DFT results

PBEsol + transition-state theory with r2SCAN vibrations gives TiSi2 [Fddd] (0.2 at.% excess Ti, with a the shortest axis and c the longest) (remark: the same calculation in r2SCAN missed its lab check on diffusion in compounds; leaves out a mechanism that could be faster; a lower path may exist) an activation energy for net-transport (non-tracer) diffusion of whole formula units along the a axis at 300 °C of 3.41 eV, a log10 of the mass-transport (not tracer) diffusion coefficient of whole formula units in cm²/s at 100 °C along the a axis of -47.7, a log10 of the mass-transport (not tracer) diffusion coefficient of whole formula units in cm²/s at 300 °C along the a axis of -31.8 and a log10 of the mass-transport (not tracer) diffusion coefficient of whole formula units in cm²/s at 400 °C along the a axis of -27.3.